{"formula": "alpha-quartz SiO2", "sg": "P3221", "case": "As on Si's site next to B on Si's site, charge 0, C1 symmetry, local vibrational mode: the 2nd highest of 3, in a phonon gap", "xc": "RPBE at r²SCAN's lattice", "remark": "its lab check passed, but had no case like this; the structure may be metastable in r2SCAN", "harmonic wavenumber [cm-1]": 888}
{"formula": "[Ru(C₂H₃O₂)(H₂O)₅]²⁺(aq)", "case": "octahedral, doublet, ligand bound by 1 carboxyl O; ligand, in any protonation state: acetate", "xc": "B3LYP-D4/C-PCM with no outer waters", "bond length from Ru to the ligand's carboxyl O [Å]": 1.982, "shortest bond length from Ru to water [Å]": 2.037, "longest bond length from Ru to water [Å]": 2.105}
{"formula": "Al(C₂H₅)₃F* + RuF₄* → Al(C₂H₅)₂F* + Ru(C₂H₅)F₄* on RuAl(100) (Al termination)", "xc": "rev-vdW-DF2", "remark": "this method puts whole depositions too far uphill", "reaction energy (each species adsorbed separately) [eV]": -0.23}
{"formula": "bond scission in SiCl₂I* yielding SiCl₂* + I* on hexagonal MoSi₂(101̄1) terminated by Si atoms", "xc": "RPBE//rev-vdW-DF2", "remark": "the surface itself rearranges", "activation barrier from the adsorbed reactant [eV]": 0.09}
{"formula": "monoclinic hafnium dioxide", "case": "C–N complex (C(O)–N(O)), charge 0, spin 1/2, on the O site with 4 Hf at a mean 2.20 Å and the O site with 3 Hf at a mean 2.08 Å, about C1 symmetry, nucleus: O with 3 Hf at 2.02 to 2.14 Å, 2.92 Å from the atom with the most spin", "xc": "r²SCAN on HSE06 geometries", "remark": "this charge is never the stable one; the sign means little, as η is near 1", "quadrupole coupling eQVzz/h of ¹⁷O [MHz]": -0.46}
{"formula": "CCHCHCCCHO adsorbed on the Mo (111) facet", "xc": "rev-vdW-DF2", "net Bader charge on the adsorbate [e]": -2.92, "work function change on adsorption (one adsorbate per 1.2 nm²) [eV]": -0.17, "highest harmonic wavenumber of the adsorbate [cm-1]": 2993}
{"formula": "Ca1 Ge2 Pd2", "sg": "I4/mmm", "case": "DFT-r2SCAN optimised crystal structure", "xc": "r²SCAN + Boltzmann transport with a constant mean free path", "remark": "this method missed its lab check; the bands' parts of the mean Hall coefficient nearly cancel, so unequal scattering could change even its sign", "apparent carrier density from the size of the mean Hall coefficient at 295 K [×10²² cm⁻³]": 10.5, "Hall mobility at 295 K per nm of mean free path [cm²/(V s)]": 0.531}
{"formula": "interstitial H near the interfaces of the Si(001)/SiO₂/Hf₀.₅Zr₀.₅O₂ stack", "case": "1.5 Å into the amorphous Hf0.5Zr0.5O2 from interface 3, the second interface of SiO2 with Hf0.5Zr0.5O2, bonded to 1 O at charge +1, bonded to 1 Hf at charge -1", "xc": "r²SCAN", "remark": "one site in one model; shallow levels aren't counted", "stable charge with the Fermi level at the VBM of Si [e]": 1, "stable charge with the Fermi level at the CBM of Si [e]": -1}
{"formula": "the gas-phase dissociative ionization e⁻ + W(CO)5(N2) → W(CO)4(N2)⁺ + CO + 2 e⁻", "xc": "PBE0-D3(BJ)//ωB97X-D3(BJ)", "remark": "not checked against measurements", "thermochemical threshold energy at 0 K [eV]": 10.16}
{"formula": "aqueous conversion of [Cd(NH2OH)2(H2O)5]²⁺ (distorted pentagonal bipyramidal, singlet, ligand bound by 1 O on N and 1 amine N, protonated at O on N and amine N) to [Cd(NH2OH)2(H2O)4]²⁺ (octahedral, singlet, ligand bound by 2 amine N, protonated at O on N ×2)", "case": "balanced by liquid water; ligand, in any protonation state: hydroxylamine", "xc": "PBE0-D3(BJ)/SMD//B3LYP-D4 with no outer waters", "remark": "not checked against measurements", "standard Gibbs energy change at 25 °C [kJ/mol]": -5.5}
{"formula": "3C-silicon carbide", "case": "Mo atom occupying a Si lattice site (Mo(Si)), lowest-energy structure taken separately for each charge", "xc": "HSE", "remark": "not checked against measurements", "isotropic principal value of the elastic dipole (positive if it expands the crystal) (charge +2, Fermi level at the valence band top) [eV]": 7.0}
{"formula": "titanium disilicide", "sg": "Fddd", "case": "vacancy-assisted Hf migration, occupying the Ti lattice site, associated with a missing Ti atom, lattice constants in the order c > b > a", "xc": "optB86b-vdW on r²SCAN geometries", "remark": "not checked against measurements; an upper bound; activation energies built on it missed their lab check", "migration barrier (along [011]) [eV]": 3.83, "upper bound on the migration barrier (in all three dimensions) [eV]": 4.31, "top of the highest hop in which the guest moves (above the lowest guest-vacancy pair) [eV]": 3.72}
{"formula": "carbon substituted for silicon at the (103)[010] symmetrical tilt grain boundary in C11b-structured WSi₂", "case": "solute replacing Si at 1.2 Å from the GB plane, coverage of 1 atom per 1.00 nm²", "xc": "r²SCAN", "remark": "not checked against measurements; the solute relaxes over 1 Å off that site", "segregation energy from a substitutional site in bulk WSi2 (negative if bound) [eV]": -0.49}
{"formula": "hcp Ru(0001) / Y-terminated C15 Al2Y(111) junction", "case": "bottom-up, matched 4:1 in-plane cells, ≤ 1.3% lattice strain, aligned close-packed directions", "xc": "PBEsol + Landauer transport", "remark": "the same calculation in r2SCAN missed its lab check on sharp joins of pure metals; an idealized interface", "specific resistance [fΩ m²]": 2.50, "mean electron reflection probability (incident from the lower Ru) [%]": 84.8, "mean electron reflection probability (incident from the upper Al2Y) [%]": 40.7, "Landauer conductance per area [×10¹⁵ S/m²]": 0.2505}
{"formula": "La-doped antipolar orthorhombic Pbca Hf₀.₅Zr₀.₅O₂ with 6.25% La on the cation sites and 1.56% charge-compensating O vacancies on the O sites", "case": "polar-phase (001) in-plane lattice, ε∥ = +1%, this phase in its lowest-energy epitaxial orientation, single quasirandom Hf₁₅Zr₁₅La₂O₆₃ supercell", "xc": "r²SCAN+rVV10", "volume per cation site [Å³]": 34.17, "mean in-plane stress (positive if tensile) [GPa]": 2.7}
{"formula": "Nb/N co-substituted tetragonal ZrO₂ of space group P42/nmc, with Nb on 6.25% of cation sites and N on 3.12% of anion sites", "case": "zero external stress, random alloy modelled by one Zr₃₀Nb₂O₆₂N₂ SQS", "xc": "r²SCAN+rVV10", "mean Born effective charge of Nb [e]": 5.90, "mean Born effective charge of Zr [e]": 5.48, "mean Born effective charge of O [e]": -2.74, "mean Born effective charge of N [e]": -3.17}
{"formula": "a-In-Ga-O (cation ratio In:Ga = 1:5)", "case": "Ga atom (bonded to 4 O at 1.81 to 1.89 Å) (the lower in coupling of 2 such), quenched sample no. 2, free of defects", "xc": "r²SCAN", "remark": "such values missed their lab check; a learned potential made the glass", "quadrupole coupling C_Q of ⁷¹Ga [MHz]": -14.8, "field-gradient asymmetry η": 0.72}
{"formula": "N impurity in the Σ27 (115)/[11̄0] symmetrical tilt grain boundary of fcc Cu", "case": "one solute per 1.00 nm² of boundary area", "xc": "RPBE", "remark": "only its sign in r2SCAN was checked against measurements", "Rice-Wang change in the work of separation per solute atom (negative if embrittling) (solute left where the cleavage finds it) [eV]": -0.24}
{"formula": "periodic (111) heterostructure of alternating SrTiO₃ and BaZrO₃ perovskite layers", "case": "3 and 1 cation planes in turn, stress-free, space group R3, pseudocubic axes a ≤ b ≤ c", "xc": "r²SCAN+rVV10", "remark": "not checked against measurements; functionals disagree on how polar it is; omits the quantum motion that keeps real SrTiO3 non-polar", "mean polar displacement of Ti along a [Å]": 0.015, "mean polar displacement of Ti along b [Å]": 0.017, "mean polar displacement of Ti along c [Å]": 0.016}
{"formula": "interfacial Mo in the Ru(0001)/Ti(0001) coincidence cell", "case": "one solute atom per 1.01 nm², with Ti strained 2.2% and 2.2% to fit a 16:13 surface-cell match at 13.9° rotation", "xc": "GGA-PBEsol", "remark": "not checked against measurements; an idealized interface, with no sites tried inside the Ti", "segregation energy from a substitutional site in bulk Ru (negative if bound) (most stable site) [eV]": -0.13}
{"formula": "the reaction HBr* → Br* + H* on Al-terminated γ-TiAl(110)", "xc": "rev-vdW-DF2", "remark": "this method missed its lab check", "activation barrier from the adsorbed reactant [eV]": 0.01, "energy of the transition state relative to the gas-phase reactant [eV]": -0.28}
{"formula": "amorphous In-Ga-Zn-O (In:Ga:Zn = 1:3:6)", "case": "O atom (bonded to 2 Ga and 1 Zn; 2.66 Å from the defect) at an O vacancy (charge 0; the missing O was bonded to 2 Ga and 1 Zn; nearest metals Ga at 1.3 Å, Ga at 1.3 Å, Zn at 3.0 Å, Zn at 3.0 Å and Zn at 3.5 Å)", "xc": "HSE06 on r²SCAN geometries", "remark": "such values missed their lab check; a learned potential made the glass; includes a lasting rearrangement of the glass", "quadrupole coupling C_Q of ¹⁷O [MHz]": 5.61}
{"formula": "amorphous In-Zn oxide (In:Zn = 1:1)", "case": "In atom (neighbours O at 2.05, 2.07, 2.11 and 2.20 Å; H at 2.07 Å; nearest metal Zn at 3.05 Å; 2.07 Å from the defect) at interstitial H (charge 0; as H on metal; nearest metals Zn at 1.7 Å, In at 2.1 Å, In at 2.4 Å, In at 3.0 Å and In at 3.3 Å)", "xc": "HSE06 on r²SCAN geometries", "remark": "a learned potential made the glass; the structure isn't a minimum in HSE06; this form is never the stable one in HSE06", "net s spin on the atom (in its PAW sphere) [electrons]": -0.007, "net p spin on the atom (in its PAW sphere) [electrons]": 0.000, "net d spin on the atom (in its PAW sphere) [electrons]": 0.011}
{"formula": "nitrogen-on-oxygen substitutional defect in amorphous indium-gallium-zinc oxide (In:Ga:Zn molar ratio of 2:2:1)", "case": "O site, original bond lengths 1.91 Å (Zn) and 2.14, 2.18, 2.25 Å (In)", "xc": "HSE", "remark": "a learned potential made the glass; not checked against measurements, and a related check on crystals missed; a single hole may be bound too weakly; one site in one model", "transition level below conduction band (+1/0) [eV]": 0.86, "transition level below conduction band (0/-1) [eV]": 0.58, "transition level above valence band (+1/0) [eV]": 1.73, "transition level above valence band (0/-1) [eV]": 2.00}
{"formula": "hydrogenated amorphous silicon carbide (SiC:H) with 42% H (modelled as Si40C44H60)", "case": "one HCl molecule, at one cell's lowest site, centred 2.44 Å from the nearest atom of the undisturbed glass, closest contact H to H 1.39 Å", "xc": "rev-vdW-DF2 on r²SCAN+rVV10 geometries", "remark": "not checked against measurements; the glass is a bond-switching model; for the intact gas, which may also react with the glass", "solution energy (from the free gas, negative if bound) [eV]": -0.28}
{"formula": "hydroxylated m-ZrO₂(1̄11) with 4.5 bridging OH/nm²", "case": "reaction O-H* + Ru(EtCp)2 → O-Ru(EtCp)* + EtCpH (Ru(EtCp)2 = bis(ethylcyclopentadienyl)ruthenium), 1.33 nm² slab cell, gas phase at 10 Pa", "xc": "transition-state theory on rev-vdW-DF2//r²SCAN+rVV10", "remark": "this method missed its lab check on sticking probabilities", "Arrhenius activation energy of the reaction from the adsorbed state (250 °C) [eV]": 1.69, "log10 of the rate constant of the reaction from the adsorbed state in s⁻¹ (250 °C)": -4.3, "log10 of the reverse rate constant in s⁻¹ (250 °C)": 8.9, "log10 of the reaction probability per collision (250 °C)": -14.8}
{"formula": "a 3-atom Rh cluster on bare WC(0001), ending in W", "case": "lowest form found, unreacted with the surface", "xc": "RPBE", "remark": "the same calculation in r2SCAN+rVV10 missed its lab check", "binding energy per atom against isolated adatoms (positive if bound) [eV]": 0.15, "energy to detach one atom as an isolated adatom [eV]": 0.41, "energy per atom relative to the bulk metal [eV]": -0.49, "binding energy per atom against free atoms (positive if bound) [eV]": 5.48}
{"formula": "first intermediate in the aqueous cleavage of the Si-N bond of Si(NHSiH3)2(OH)-NHSiH3 (a cluster model of silicon nitride) by water (helped by H2PO4⁻)", "case": "3 further explicit waters, etchant at 1 mol/L, associative path; at this point: adduct", "xc": "B3LYP-D4/C-PCM", "Si-N distance (bond to the leaving group) [Å]": 2.056}
{"formula": "HfO₂ (Pca2₁) doped with Zr at 25% of the cation sublattice", "case": "stress-free, one Hf₂₄Zr₈O₆₄ SQS, homogeneous ferroelectric reversal, oxygen shifting across the cation planes via the Pbcm phase", "xc": "GGA-PBEsol", "remark": "the same calculation in r2SCAN+rVV10 missed its lab check; real films switch at far lower fields", "intrinsic coercive field from the path's steepest slope (forward) [MV/cm]": 17.0, "intrinsic coercive field from the path's steepest slope (backward) [MV/cm]": 17.0}
{"formula": "a-In-Zn-O (cation ratio In:Zn = 1:3)", "case": "O atom (bonded to 1 In and 3 Zn; 3.24 Å from the defect) at interstitial H (charge +1; as a hydroxyl; nearest metals Zn at 2.4 Å, Zn at 2.5 Å, Zn at 2.5 Å, Zn at 2.5 Å and In at 2.6 Å)", "xc": "HSE06 on r²SCAN geometries", "remark": "such values missed their lab check; a learned potential made the glass", "quadrupole coupling C_Q of ¹⁷O [MHz]": -3.20}
{"formula": "gaseous Ga(GeH3)Cl2", "case": "name: dichloro(germyl)gallium", "xc": "ωB97M-V//ωB97X-D3(BJ)", "Cl 3p share of the orbital emptied by vertical ionization [%]": 44, "Ge 4p share of the orbital emptied by vertical ionization [%]": 32, "H 1s share of the orbital emptied by vertical ionization [%]": 8, "Ga 4s share of the orbital emptied by vertical ionization [%]": 5, "Ga 4p share of the orbital emptied by vertical ionization [%]": 4, "share of the orbital emptied by vertical ionization that lies outside the free atoms' occupied shells [%]": 5}
{"formula": "gas-phase dissociative electron attachment e⁻ + MoO2Cl(NEtMe) → MoO2(NEtMe) + Cl⁻", "xc": "B2GP-PLYP-D3(BJ)//ωB97X-D3(BJ)", "remark": "not checked against measurements", "thermochemical threshold energy at 0 K [eV]": 1.00}